yttrium(III) selenide [C2/c] by r2SCAN+rVV10 → energy above hull 24 meV/atom, cohesive energy 5.53 eV/atom, density 4.84 g/cm³; vs experiment: Y2Se3 (Fddd): density 5.13 g/cm³
Zr7Co2Pt2 [Imm2] by DFT-r2SCAN → nearest neighbours (Zr–Co) 2.51 Å, nearest neighbours (Zr–Pt) 2.73 Å
BaRh2Zn3 [Cmcm] by DFT-r2SCAN → bulk modulus 85 GPa
RbBiMnCl6 [P-31c] by r2SCAN+U+rVV10 → mean Bader basin volume (Rb) 29.1 Å³, mean Bader basin volume (Bi) 20.4 Å³, mean Bader basin volume (Mn) 11.4 Å³, mean Bader basin volume (Cl) 34.5 Å³
Ba2Ag5Au12 [R-3m] by DFT-r2SCAN → electrons per atom (filled shells, Ba 5p) 6.0, band centre from the Fermi level (filled shells, Ba 5p) -13.71 eV, electrons per atom (filled shells, Ag 4d) 9.9, band centre from the Fermi level (filled shells, Ag 4d) -4.78 eV, electrons per atom (filled shells, Au 5d) 9.8, band centre from the Fermi level (filled shells, Au 5d) -4.35 eV
C16H12Cl2OS [P21] by r2SCAN + spin-orbit coupling → r2SCAN gap with the coupling 1.59 eV
Mn(VO)2(PO4)2 [P21/c] by r2SCAN+U → elastic constant (C46) -3.9 GPa
MgGeIrO6 [P-31c] by DFT-r2SCAN → nearest neighbours (Ge–O) 1.89 Å, nearest neighbours (Ir–O) 1.93 Å, nearest neighbours (Mg–O) 2.13 Å
MgTiPdAu [F-43m] by DFT-r2SCAN → bulk modulus 134 GPa
CsTl2NbF8 [P2/m] by DFT-r2SCAN → hole mass (along b) 1.2 m_e, hole mass (at 3° from the normal to the bc plane) 6.6 m_e, hole mass (at 3° from c) 27 m_e
Ag9In2Ga [P4/mmm] by DFT-r2SCAN → permittivity at 633 nm (ε1) -22, permittivity at 633 nm (ε2) 7.3
Ta3MoZn8 [P3m1] by DFT-r2SCAN → formation energy -0.15 eV per atom
ScMg2ZrCu2Au2 [P-4m2] by DFT-r2SCAN → field gradient Vzz (Sc) 0.23 ×10²¹ V/m², field gradient's asymmetry (Sc) 0.00, quadrupole coupling size (Sc) 1.21 MHz, highest NQR line (Sc) 0.259 MHz, field gradient Vzz (Zr) -0.90 ×10²¹ V/m², field gradient's asymmetry (Zr) 0.00
Ni3Pt4Zn [I4/mmm] by DFT-r2SCAN → mean interband ε2 from 800 to 2500 nm 54
Sr2Zn2O2TeS [P3m1] by r2SCAN shifted to the HSE06 gap → refractive index at long wavelengths 2.22, electronic permittivity 4.94, refractive index at 589 nm 2.33, birefringence at long wavelengths 0.164, birefringence at 589 nm 0.204, onset of direct absorption at 1 per μm 3.36 eV
FeSn2(CN)6 [P-3] by r2SCAN+rVV10 → distance to the next valence band 0.01 eV
NaLiScF5 [C2/c] by r2SCAN + spin-orbit coupling → valence spin splitting 0.00 meV, valence spin splitting coefficient α 0.00 eV Å, conduction spin splitting 0.00 meV, conduction spin splitting coefficient α 0.00 eV Å
TmCo3B2 [P6/mmm] by DFT-r2SCAN → formation energy -0.46 eV per atom
Pt5GaSn [P4/mmm] by DFT-r2SCAN → states at the Fermi level 0.46 per eV per atom
Dy4RhCd [F-43m] by DFT-r2SCAN → field gradient Vzz (Rh) 11.5 ×10²¹ V/m², field gradient's asymmetry (Rh) 0.00, field gradient Vzz (Cd) 1.82 ×10²¹ V/m², field gradient's asymmetry (Cd) 0.00
Tl3LaBr6 [P21/c] by r2SCAN+rVV10 → mean Bader charge (Tl) 0.70 e, mean Bader charge (La) 2.00 e, mean Bader charge (Br) -0.68 e
Ti3Fe8In [R3m] by DFT-r2SCAN → electrons per atom (filled shells, Ti 3d) 2.9, band centre from the Fermi level (filled shells, Ti 3d) -1.92 eV, electrons per atom (filled shells, Fe 3d) 6.8, band centre from the Fermi level (filled shells, Fe 3d) -2.55 eV, electrons per atom (filled shells, In 5s) 1.3, band centre from the Fermi level (filled shells, In 5s) -6.74 eV
Mn2CrNpO8 [Cmm2] by r2SCAN+U → sizes of spin moments (with spin-orbit coupling, Cr) 2.28 μB, sizes of spin moments (with spin-orbit coupling, Np) 0.90 μB
Ta2Ga2Al [C2/c] by DFT-r2SCAN → mean Bader basin volume (Ta) 17.0 Å³, mean Bader basin volume (Ga) 17.5 Å³, mean Bader basin volume (Al) 10.0 Å³
Rb5PuO4 [P-1] by r2SCAN+rVV10 shifted to the HSE06 gap → refractive index at long wavelengths 2.73, electronic permittivity 7.47, refractive index at 589 nm 1.10, birefringence at long wavelengths 0.655, birefringence at 589 nm 0.499, onset of direct absorption at 1 per μm 0.52 eV
V4WFe [P4/mmm] by DFT-r2SCAN → density 9.14 g/cm³
BaIrSn2Ge [I4mm] by DFT-r2SCAN → width of hyperbolic range 0.00 eV, mean interband ε2 from 800 to 2500 nm 32
CrVF5 [C2/c] by DFT-HSE06 → computed least direct gap 2.28 eV
PdSe6Br2 [P-1] by DFT-HSE06 → computed least direct gap 1.62 eV, computed band gap with spin-orbit coupling 1.60 eV
BaYb2Mo4O16 [C2/c] by DFT-r2SCAN → mean Bader charge (Ba) 1.73 e, mean Bader charge (Yb) 2.26 e, mean Bader charge (Mo) 2.75 e, mean Bader charge (O) -1.08 e
KIrIn3 [Pm-3m] by DFT-r2SCAN → wavelength (dip in reflectance) 390 nm, reflectance (dip in reflectance) 40 %
Y4AuC2Sb [P-6m2] by DFT-r2SCAN → mean Bader charge (Y) 1.76 e, mean Bader charge (Au) -1.23 e, mean Bader charge (C) -2.29 e, mean Bader charge (Sb) -1.20 e